crystal; case; method; remark; result
CCCHO* → CHCC* + O* on Mo(111); -; harmonic transition-state theory on optB88-vdW//rev-vdW-DF2; the same calculation in rev-vdW-DF2 missed its lab check on barriers; "log10 of the forward rate coefficient in s⁻¹ at 200 °C 9.0; log10 of the forward rate coefficient in s⁻¹ at 300 °C 9.7; log10 of the forward rate coefficient in s⁻¹ at 400 °C 10.3; log10 of the reverse rate constant in s⁻¹ at 300 °C, per site at unit coverages 0.6"
decomposition of adsorbed cyclic CH(O)CHCHCHCH to adsorbed cyclopentadienyl and adsorbed atomic oxygen on the (0001) surface of cobalt; -; harmonic transition-state theory on RPBE//rev-vdW-DF2; -; "log10 of the forward rate coefficient in s⁻¹ at 200 °C 9.0; log10 of the forward rate coefficient in s⁻¹ at 300 °C 9.8; log10 of the forward rate coefficient in s⁻¹ at 400 °C 10.3; log10 of the reverse rate constant in s⁻¹ at 300 °C, per site at unit coverages -0.9"
formation of CH* and an adsorbed hydrogen atom from CH2* on silicon-terminated C49-type TiSi2(021) (Miller indices for a < c < b); -; harmonic transition-state theory on rev-vdW-DF2; this method missed its lab check on barriers; "log10 of the forward rate coefficient in s⁻¹ at 200 °C 6.2; log10 of the forward rate coefficient in s⁻¹ at 300 °C 7.3; log10 of the forward rate coefficient in s⁻¹ at 400 °C 8.2; log10 of the reverse rate constant in s⁻¹ at 300 °C, per site at unit coverages 3.6"
surface reaction Si(CH3)(OC(CF3)(CHC(CF3)(O)))(ads) → SiOC(CF3)(CHC(CF3)(O))(ads) + CH3(ads) on Ru(0001); -; harmonic transition-state theory on RPBE//rev-vdW-DF2; -; "log10 of the forward rate coefficient in s⁻¹ at 200 °C 0.2; log10 of the forward rate coefficient in s⁻¹ at 300 °C 2.4; log10 of the forward rate coefficient in s⁻¹ at 400 °C 3.9; log10 of the reverse rate constant in s⁻¹ at 300 °C, per site at unit coverages 7.3"
elementary step Al(N(CH3)2)2* + RhCl(CO)2* → Al(N(CH3)2)2Cl* + Rh(CO)2* on RhAl(110) with mixed Al/Rh termination; -; harmonic transition-state theory on rev-vdW-DF2; this method missed its lab check on barriers; "200 °C forward rate constant per site at unit coverages, log10(k/s⁻¹) 12.7; 300 °C forward rate constant per site at unit coverages, log10(k/s⁻¹) 12.8; 400 °C forward rate constant per site at unit coverages, log10(k/s⁻¹) 12.9; log10 of the reverse rate constant in s⁻¹ at 300 °C, per site at unit coverages 5.2"
CH2C(O)O + O → CHC(O)O + OH reaction with all species adsorbed on Rh(211); -; harmonic transition-state theory on r2SCAN+rVV10//rev-vdW-DF2; "the same calculation in rev-vdW-DF2 missed its lab check on barriers; the slab's lower magnetic state isn't used"; "200 °C forward rate constant per site at unit coverages, log10(k/s⁻¹) -0.8; 300 °C forward rate constant per site at unit coverages, log10(k/s⁻¹) 1.5; 400 °C forward rate constant per site at unit coverages, log10(k/s⁻¹) 3.2; log10 of the reverse rate constant in s⁻¹ at 300 °C, per site at unit coverages -0.4"
SiCl2F* → SiCl2* + F* on the Si-terminated (10-11) surface of hexagonal MoSi2; -; harmonic transition-state theory on optB88-vdW//rev-vdW-DF2; the same calculation in rev-vdW-DF2 missed its lab check on barriers; "log10 of the forward rate coefficient in s⁻¹ at 200 °C 11.6; log10 of the forward rate coefficient in s⁻¹ at 300 °C 11.8; log10 of the forward rate coefficient in s⁻¹ at 400 °C 11.9; log10 of the reverse rate constant in s⁻¹ at 300 °C, per site at unit coverages 9.4"
surface reaction SiCH₃* + H* → CH₄* + Si* on the Co/Si-terminated CoSi(100) surface; -; harmonic transition-state theory on optB88-vdW//rev-vdW-DF2; the same calculation in rev-vdW-DF2 missed its lab check on barriers; "200 °C forward rate constant per site at unit coverages, log10(k/s⁻¹) -3.8; 300 °C forward rate constant per site at unit coverages, log10(k/s⁻¹) -0.8; 400 °C forward rate constant per site at unit coverages, log10(k/s⁻¹) 1.4; log10 of the reverse rate constant in s⁻¹ at 300 °C, per site at unit coverages -1.9"
splitting of chemisorbed SiF4 into adsorbed SiF3 and a fluorine adatom on Si-terminated TaSi2(10-12); -; harmonic transition-state theory on r2SCAN+rVV10//rev-vdW-DF2; the same calculation in rev-vdW-DF2 missed its lab check on barriers; "log10 of the forward rate coefficient in s⁻¹ at 200 °C 4.7; log10 of the forward rate coefficient in s⁻¹ at 300 °C 5.9; log10 of the forward rate coefficient in s⁻¹ at 400 °C 6.7; log10 of the reverse rate constant in s⁻¹ at 300 °C, per site at unit coverages 4.5; log10 of the reactive sticking probability at 300 °C -6.9"
reaction Al(CH3)3* → Al(CH3)2* + CH3* on Al/Ni-terminated NiAl(110) precovered with 1.2 acac per nm²; 1.64 nm² cell, acac: acetylacetonate; harmonic transition-state theory on r2SCAN+rVV10//rev-vdW-DF2; "the same calculation in rev-vdW-DF2 missed its lab check on clean surfaces' barriers; may be too fast, as any rise to the separated fragments isn't counted"; "log10 of the forward rate coefficient in s⁻¹ at 200 °C 12.4; log10 of the forward rate coefficient in s⁻¹ at 300 °C 12.6; log10 of the forward rate coefficient in s⁻¹ at 400 °C 12.8; log10 of the reactive uptake coefficient at 300 °C, excluding site blocking by the layer 0.0"
reaction hfac* → CHC(CF3)O* + CF3CO* on Ir(211); hfac: hexafluoroacetylacetonate; harmonic transition-state theory on rev-vdW-DF2; this method missed its lab check on barriers; "log10 of the forward rate coefficient in s⁻¹ at 200 °C 7.0; log10 of the forward rate coefficient in s⁻¹ at 300 °C 8.1; log10 of the forward rate coefficient in s⁻¹ at 400 °C 8.9; log10 of the reverse rate constant in s⁻¹ at 300 °C, per site at unit coverages 3.1"
CH3C(CH)O + O → CH3C(C)O + OH reaction with all species adsorbed on Ni(111); -; harmonic transition-state theory on optB88-vdW//rev-vdW-DF2; the same calculation in rev-vdW-DF2 missed its lab check on barriers; "200 °C forward rate constant per site at unit coverages, log10(k/s⁻¹) 0.0; 300 °C forward rate constant per site at unit coverages, log10(k/s⁻¹) 2.2; 400 °C forward rate constant per site at unit coverages, log10(k/s⁻¹) 3.8; log10 of the reverse rate constant in s⁻¹ at 300 °C, per site at unit coverages 3.7"
SiF3* → SiF2* + F* on W(110); -; harmonic transition-state theory on r2SCAN+rVV10//rev-vdW-DF2; the same calculation in rev-vdW-DF2 missed its lab check on barriers; "log10 of the forward rate coefficient in s⁻¹ at 200 °C 6.0; log10 of the forward rate coefficient in s⁻¹ at 300 °C 7.2; log10 of the forward rate coefficient in s⁻¹ at 400 °C 8.0; log10 of the reverse rate constant in s⁻¹ at 300 °C, per site at unit coverages 9.0"
the reaction SiCl2F2* → SiClF2* + Cl* on Si-terminated NiSi2(111); -; harmonic transition-state theory on optB88-vdW//rev-vdW-DF2; the same calculation in rev-vdW-DF2 missed its lab check on barriers; "log10 of the forward rate coefficient in s⁻¹ at 200 °C 5.8; log10 of the forward rate coefficient in s⁻¹ at 300 °C 6.9; log10 of the forward rate coefficient in s⁻¹ at 400 °C 7.7; log10 of the reverse rate constant in s⁻¹ at 300 °C, per site at unit coverages -0.6; log10 of the reactive sticking probability at 300 °C -5.9"
TiH(NH2)F(ads) → TiH(NH2)(ads) + F(ads) on TiN(100) with mixed N/Ti termination; -; harmonic transition-state theory on RPBE//rev-vdW-DF2; -; "log10 of the forward rate coefficient in s⁻¹ at 200 °C -3.9; log10 of the forward rate coefficient in s⁻¹ at 300 °C -1.0; log10 of the forward rate coefficient in s⁻¹ at 400 °C 1.0; log10 of the reverse rate constant in s⁻¹ at 300 °C, per site at unit coverages 6.8"
Ir(C2H5)F5* + H* → IrF5* + C2H6* step on the (110) surface of IrAl with mixed Al/Ir termination; -; harmonic transition-state theory on RPBE//rev-vdW-DF2; only an estimate, as no saddle converged; "200 °C forward rate constant per site at unit coverages, log10(k/s⁻¹) -3.8; 300 °C forward rate constant per site at unit coverages, log10(k/s⁻¹) -1.0; 400 °C forward rate constant per site at unit coverages, log10(k/s⁻¹) 1.0; log10 of the reverse rate constant in s⁻¹ at 300 °C, per site at unit coverages -9.8"